DFT results

Task: estimate the r²SCAN with HSE06 band edges result for a vacancy on the O sublattice in cubic Mg3O4Zn [No. 221] (3d position, fractional coordinates 0.5, 0, 0) (remark: further charges may be stable).
Answer: zero-phonon energy for electron capture at a centre of charge +2 2.25 eV, relaxation energy E_rel (electron capture, initial charge +2) 1.07 eV, ⟨ħω⟩ (e⁻ capture, initial q = +2) 59 meV, Huang–Rhys factor S (lower bound, electron capture, q = +2) 18.2, configuration-coordinate crossing-point barrier for electron capture by the +2 charge state 0.32 eV and free-to-bound emission peak (radiative electron capture, initial q = +2) 1.17 eV

Q: What does r²SCAN with HSE06 band edges give for Mg-site Co in hexagonal MgMoN2 [No. 194]?
A: The ZPL energy for hole capture by the -1 charge state is 0.65 eV, the lattice relaxation energy for hole capture by the -1 charge state is 0.10 eV, the vertical emission energy for radiative hole capture by the -1 state is 0.55 eV and the photoluminescence linewidth at 300 K for recombination of a valence-band hole with the defect in charge state -1 is 0.17 eV.